DFT results

rutile ruthenia by r2SCAN+D3(BJ) => enthalpy of formation -1.19 eV per atom [experimental value: formation enthalpy = -1.054 eV/atom (tetragonal, 298 K)]
ordered Al₀.₂₅Ga₀.₇₅P₀.₇₅As₀.₂₅ (space group R3m, rhombohedral) by HSE06 hybrid DFT => enthalpy of formation -0.54 eV per atom
Ba₂MgInAl₆ (space group C222, orthorhombic) by HSE06 hybrid DFT => enthalpy of formation -0.28 eV per atom
In₄AsP₂Te (space group Cmmm, orthorhombic) by r2SCAN meta-GGA => enthalpy of formation -0.15 eV per atom
TiCr₅ (space group C2/m, monoclinic) by r2SCAN meta-GGA => enthalpy of formation 0.24 eV per atom
CePdGa₆ (space group P4/mmm, tetragonal) by r2SCAN meta-GGA (remark: doubtful) => enthalpy of formation -0.55 eV per atom
NaIF₂ (space group P6₃/mmc, hexagonal) by r2SCAN+D3(BJ) (remark: doubtful: it includes the strain energy of another functional's geometry) => enthalpy of formation -1.93 eV per atom
Zr4FeNi (space group P4/mmm) by DFT (PBEsol) => enthalpy of formation -0.18 eV per atom
ZnTlAlSe2STe (space group P1) by HSE06 hybrid DFT => enthalpy of formation -0.64 eV per atom
Ba₂CuNiGe₆ (space group Amm2, orthorhombic) by MACE-MPA-0 (machine-learned potential) => enthalpy of formation -0.39 eV per atom
Zr2Ge (space group I4/mcm) by DFT-LDA => enthalpy of formation -0.80 eV per atom
ordered Cd₀.₂₅Mg₀.₅Zn₀.₂₅Se₀.₂₅Te₀.₇₅ (space group Amm2, orthorhombic) by LAK (remark: doubtful: it includes the strain energy of another functional's geometry) => enthalpy of formation -0.82 eV per atom
IrRhZnSi (space group F-43m, cubic) by PET-MAD-S 1.6 (machine-learned potential) => enthalpy of formation -0.63 eV per atom
EuMn₂P₂ (space group P-3m1, trigonal) by HSE06 hybrid DFT (remark: doubtful) => enthalpy of formation -0.90 eV per atom
Ru₈Ga (space group I4/mmm, tetragonal) by HSE06 hybrid DFT => enthalpy of formation 0.01 eV per atom
CaScSe₂ (space group P4/mmm, tetragonal) by RPA@r2SCAN => enthalpy of formation -1.92 eV per atom